- clean (10$\bar{1}$0) facet of Ru, reaction [C6H5N]H* + Ru(EtCp)2 → [C6H5N]Ru(EtCp)* + EtCpH (Ru(EtCp)2 = bis(ethylcyclopentadienyl)ruthenium) at a full inhibitor layer of aniline (bound by aniline → C6H6N* + ½ H2; 3.3 per nm²), 0.92 nm² cell: r²SCAN+rVV10 (remark: a spectator ligand has slipped on or left its metal; an unconfirmed saddle; r2SCAN+rVV10's magnetism here may be an artefact) net Bader charge of the reacting N atom at the TS -1.10 e, net Bader charge of the reacting H atom at the TS 0.07 e, net Bader charge of the reacting Ru atom at the TS 0.78 e, net Bader charge of the reacting C atom at the TS -0.09 e
- amorphous HfO$_{2}$ surface with 6.7 F atoms per nm², bis(ethylcyclopentadienyl)ruthenium adsorbed on a full inhibitor layer of aniline (bound by aniline → aniline*; 3.3 per nm²), 1.19 nm² cell: r²SCAN+rVV10 (remark: not checked against measurements; one patch of a glass that a learned potential made; the slab has a lower form) E$_{ads}$ of the molecule (negative = bound) -0.85 eV
- model native oxide of Mo: a-MoO$_{3}$, 4.1 OH nm⁻², dicarbonyl(methylcyclopentadienyl)(nitrosyl)molybdenum adsorbed, 1.46 nm² cell: r²SCAN+rVV10 (remark: one patch of a glass that a learned potential made) shortest O–H distance between the molecule and the surface (O in the molecule, H in the surface) 1.74 angstrom, net Bader charge of the adsorbed molecule 0.10 e
- clean (111) facet of Cu, reaction [C6H5O]* + HfCl4 → Cl* + [C6H5O]HfCl3 at a full inhibitor layer of phenol (bound by phenol → C6H5O* + ½ H2; 4.7 per nm²), less one molecule per cell,, 1.48 nm² cell, gas at 10 Pa: transition-state theory on r²SCAN+rVV10 (remark: not checked against measurements; no saddle was found; the products lie above the transition state; with estimated vibrations) lg of the reactive collision probability at the surface at 250 °C 0.0